Computed values

* Ti2Mo2CN (space group I-4m2), (100) surface, 6.3 Å film: PBEsol average DOS within approximately ±0.2 eV of the Fermi level 0.806 states/eV per atom
* MoSiC2 (space group P3m1), (11-20) surface, film thickness 4.6 Å: PBEsol average DOS within approximately ±0.2 eV of the Fermi level 0.486 states/eV per atom
* B2 LiAg, (110) surface, film thickness 9.0 Å: revPBE (remark: doubtful) average DOS within approximately ±0.2 eV of the Fermi level 0.313 states/eV per atom
* FeSe (space group P4/nmm), 2D sheet, 1 monolayer: LDA (remark: doubtful) average DOS within approximately ±0.2 eV of the Fermi level 0.718 states/eV per atom
* B2 CoAl (space group Pm-3m), (110) surface, film thickness 22.2 Å: PBE average DOS within approximately ±0.2 eV of the Fermi level 0.490 states/eV per atom
* MnCo2O6 (space group C2/m): PBE+D3(BJ) average DOS within approximately ±0.2 eV of the Fermi level 0.741 states/eV per atom, spin polarization around the Fermi energy -34.18 %, highest spin moment of any atom 2.658 Bohr magnetons
* VMnB2 (space group Amm2): PBEsol average DOS within approximately ±0.2 eV of the Fermi level 0.694 states/eV per atom, average Fermi velocity 2.665 10⁵ m/s, spin polarization around the Fermi energy 34.66 %, highest spin moment of any atom 1.363 Bohr magnetons
* In2SbBi (space group P4mm): PBE+D3(BJ) average DOS within approximately ±0.2 eV of the Fermi level 0.264 states/eV per atom, average Fermi velocity 6.534 10⁵ m/s
* L21 CrRu2Si, (110) surface, film thickness 8.3 Å: PBEsol (remark: not the ground state) average DOS within approximately ±0.2 eV of the Fermi level 0.950 states/eV per atom, spin polarization around the Fermi energy 52.65 %, highest spin moment of any atom 2.054 Bohr magnetons
* VMoN2 (space group P-6m2): PBEsol average DOS within approximately ±0.2 eV of the Fermi level 0.384 states/eV per atom, average Fermi velocity 3.815 10⁵ m/s
* CoPdNi, (11-20) surface slab, roughly 8 Å in thickness, outermost Pd sites occupied by Pt: PBEsol average DOS within approximately ±0.2 eV of the Fermi level 1.256 states/eV per atom, spin polarization around the Fermi energy -71.15 %, highest spin moment of any atom 2.011 Bohr magnetons
* C40 TaSi2: LDA average DOS within approximately ±0.2 eV of the Fermi level 0.365 states/eV per atom
* WGeSi, (100) surface slab, roughly 8 angstroms thick: PBEsol average DOS within approximately ±0.2 eV of the Fermi level 0.545 states/eV per atom
* orthorhombic PdS2, (010) surface, film thickness 11.2 Å: r²SCAN+rVV10 (remark: doubtful) average DOS within approximately ±0.2 eV of the Fermi level 0.177 states/eV per atom
* zinc-blende GaBi: RPBE average DOS within approximately ±0.2 eV of the Fermi level 0.093 states/eV per atom
* TiNbCN (space group R3m): optB86b-vdW average DOS within approximately ±0.2 eV of the Fermi level 0.357 states/eV per atom, average Fermi velocity 6.113 10⁵ m/s
* δ-TiH2: PBEsol average DOS within approximately ±0.2 eV of the Fermi level 0.562 states/eV per atom, average Fermi velocity 1.949 10⁵ m/s
* FeNiB2 (space group Pmn2_1): r2SCAN (remark: doubtful) average DOS within approximately ±0.2 eV of the Fermi level 0.260 states/eV per atom
* AgAl6 (space group R-3), (11-20) surface, film thickness 7.5 Å: revPBE average DOS within approximately ±0.2 eV of the Fermi level 0.360 states/eV per atom
* Co2GaAs, (001) surface slab, ~9 Å thick, indexed on the ordered crystal's axes, outermost Co replaced by Ni: PBEsol average DOS within approximately ±0.2 eV of the Fermi level 0.737 states/eV per atom
* PdPt (space group P4/nmm), (100) surface, film thickness 6.9 Å: LDA average DOS within approximately ±0.2 eV of the Fermi level 1.920 states/eV per atom
* face-centered cubic Ru: PBE average DOS within approximately ±0.2 eV of the Fermi level 1.114 states/eV per atom, average Fermi velocity 6.648 10⁵ m/s
* FeCoNi (space group Imm2), (010) surface, film thickness 3.5 Å: PBEsol average DOS within approximately ±0.2 eV of the Fermi level 1.532 states/eV per atom, spin polarization around the Fermi energy -77.44 %, highest spin moment of any atom 2.804 Bohr magnetons
* LiMg2Sn (space group Cm), (010) surface, film thickness 9.7 Å: LDA average DOS within approximately ±0.2 eV of the Fermi level 0.363 states/eV per atom